{"formula": "alpha-quartz SiO2", "sg": "P3221", "case": "C on O's site next to interstitial Cu, charge 0, spin 1/2, about C1 symmetry, nucleus: O with 2 Si at 1.61 to 1.63 Å, 3.71 Å from the atom with the most spin", "xc": "DD-PBE0 on HSE06 geometries", "isotropic hyperfine parameter a for ¹⁷O [MHz]": -4.25, "axial component of the ¹⁷O hyperfine tensor, (A∥ − A_iso)/2 [MHz]": -0.77, "¹⁷O quadrupole coupling constant [MHz]": -5.74, "N↑ − N↓ in the atom's Voronoi cell [electrons]": 0.005}
{"formula": "monoclinic HfO2", "case": "defect pair of a substitutional C impurity at the O site and a substitutional Si impurity at the Hf site, charge +1, spin 1/2, on the O site with 4 Hf at a mean 2.20 Å, about C1 symmetry, nucleus: O with 3 Hf at 2.06 to 2.16 Å, 2.85 Å from the atom with the most spin", "xc": "HSE06 hybrid DFT", "remark": "this charge is never the stable one", "isotropic hyperfine parameter a for ¹⁷O [MHz]": -5.59, "axial component of the ¹⁷O hyperfine tensor, (A∥ − A_iso)/2 [MHz]": -1.57, "¹⁷O quadrupole coupling constant [MHz]": 1.07, "asymmetry of the EFG tensor": 0.10, "N↑ − N↓ in the atom's Voronoi cell [electrons]": 0.011, "s-orbital spin population in the atom's PAW sphere [electrons]": 0.001}
{"formula": "corundum (Al2O3)", "case": "substitutional La impurity at the Al site, charge +1, spin 1/2, about C1 symmetry, nucleus: O with 3 Al at 1.86 to 1.95 Å, 1 O at 2.08 Å and 1 La at 2.22 Å, 2.08 Å from the atom with the most spin", "xc": "PBEsol on HSE06 geometries", "isotropic hyperfine parameter a for ¹⁷O [MHz]": -47.6, "axial component of the ¹⁷O hyperfine tensor, (A∥ − A_iso)/2 [MHz]": -53.3, "¹⁷O quadrupole coupling constant [MHz]": -3.99, "N↑ − N↓ in the atom's Voronoi cell [electrons]": 0.319}
{"formula": "wurtzite ZnO", "sg": "P63mc", "case": "vacancy of Zn, charge +1, spin 3/2, about C3v symmetry, nucleus: O with 3 Zn at 1.91 Å, 3.41 Å from the atom with the most spin", "xc": "PBEsol on HSE06 geometries", "isotropic hyperfine parameter a for ¹⁷O [MHz]": -3.92, "axial component of the ¹⁷O hyperfine tensor, (A∥ − A_iso)/2 [MHz]": -6.33, "¹⁷O quadrupole coupling constant [MHz]": 0.84, "N↑ − N↓ in the atom's Voronoi cell [electrons]": 0.175}